Computed values

Compound; Case; Theory; Remark; Isotropic 75As hyperfine splitting constant of the atom bearing the most spin density, in the -1 charge state [MHz]
Ga-site vacancy close to the HfO2/GaAs(110) interface; 7.1 Å into the GaAs from interface 2, lower (110) GaAs surface against HfO2, 4 As nearest neighbours; HSE; "one site in one model; this method missed its lab check"; 180.6
As replacing the dangling-bond Si (backed by two Si and one O) near HfO2 on Si(001); distance from interface 1 0.5 Å, within Si, upper (001) face adjoining HfO2; HSE; "one site in one model; this method missed its lab check"; 9.4